BEEF-vdW on rescaled rev-vdW-DF2 geometries predicts that atomic S on the Rh(110) surface (1.6 S atoms/nm², most stable site) (remark: the same calculation in rev-vdW-DF2 missed its lab check on pure metals) has an adsorption energy of S relative to H2S(g) − H2(g) (negative = exothermic) of -2.10 eV. rev-vdW-DF2//r2SCAN+rVV10 predicts that the reaction Sb2(g) → Sb2* (adsorption of a growth species) on clean InAs(111)B-(2×2) surface (1.92 nm² cell) (remark: not checked against measurements; a bond of the slab itself opens) has an Ead (< 0 for a bound adsorbate) of -1.21 eV. RPBE//r2SCAN+rVV10 predicts that the reaction As4(g) → As4* (adsorption of a growth species) on clean Si(111)-2x2, adatom model (1.54 nm² cell) (remark: not checked against measurements; includes a rearrangement of the surface) has an Ead (< 0 for a bound adsorbate) of -0.42 eV. BEEF-vdW on rescaled rev-vdW-DF2 geometries predicts that atomic S on the Al-terminated γ-TiAl(110) surface (indices of the four-atom cell, 1.5 S atoms/nm², most stable site) (remark: the same calculation in rev-vdW-DF2 missed its lab check on pure metals) has an adsorption energy of S relative to H2S(g) − H2(g) (negative = exothermic) of -2.12 eV. BEEF-vdW on rescaled rev-vdW-DF2 geometries predicts that atomic S on the Si-terminated hexagonal MoSi2(10-11) surface (1.4 S atoms/nm², most stable site) (remark: the same calculation in rev-vdW-DF2 missed its lab check on pure metals) has an adsorption energy of S relative to H2S(g) − H2(g) (negative = exothermic) of -1.47 eV. r2SCAN+rVV10 on rescaled rev-vdW-DF2 geometries gives P adsorbed on Co/Si-terminated CoSi2(110) (1.2 P atoms/nm², most stable site) (remark: the same calculation in rev-vdW-DF2 missed its lab check on pure metals) a phosphorus adsorption energy ΔE_ads referenced to PH3(g) − 3/2 H2(g) (negative values are exothermic) of -1.07 eV. HSE06-D3(BJ) on r2SCAN+rVV10 geometries predicts that one H2O molecule on free-standing graphene with a four-atom hole (one C and its three neighbours) (remark: r2SCAN+rVV10 missed its lab check on the few such cases measured) has an Ead at the equilibrium physisorption distance (negative means bound) of -0.158 eV. r2SCAN+rVV10 predicts that one Ar atom on free-standing graphene with a divacancy rebuilt as three pentagons and three heptagons (remark: r2SCAN+rVV10 missed its lab check on the few such cases measured) has an Ead at the equilibrium physisorption distance (negative means bound) of -0.103 eV. rev-vdW-DF2//r2SCAN+rVV10 gives the reaction InCl(g) → InCl* (adsorption of a growth species) on clean GaAs(001)-(2×4)β2 (2.55 nm² cell) (remark: not checked against measurements) an Ead (< 0 for a bound adsorbate) of -1.36 eV. rev-vdW-DF2 gives atomic fluorine on Cu(100) (1.7 F atoms/nm², most stable site) (remark: this method missed its lab check on pure metals; has an imaginary mode, so a lower structure may lie near) a F adsorption energy relative to gas-phase HF − ½ H2, negative when exothermic of -0.38 eV.